Simulation summary

Q: What does r2SCAN + T-matrix and Boltzmann transport give for Sn on Si's site in diamond cubic Si in Fd-3m (neutral, 1e20 defects/cm³) (remark: this method missed its lab check)?
A: The suppression of the phonon thermal conductivity at 300 K is 54 % and the Δ(1/κ) at 300 K is 7.2 m K/kW.

Task: estimate the transition-state theory on optB88-vdW//r2SCAN+rVV10 result for the reaction HfCl4 → HfCl4* (between the inhibitors) at a full inhibitor layer of butyl(dimethylamino)dimethylsilane (bound by SiMe2(nBu)(NMe2) → SiC8H20N* + ½ H2; 2.0 per nm²), less one molecule per cell, on W (110), bare (1.48 nm² surface unit cell, gas-phase pressure of 10 Pa) (remark: not checked against measurements; from a constrained structure, not a true saddle; the top may be a constrained point on the way into the layer; with estimated vibrations).
Answer: Arrhenius activation energy at 250 °C, relative to the adsorbed state 0.16 eV, log10 of the first-order rate constant for reaction of the adsorbed species, in s⁻¹, at 250 °C 10.5, log10(k_rev/s⁻¹) at 250 °C -5.8 and decadic logarithm of the reaction probability per incident molecule at 250 °C -0.4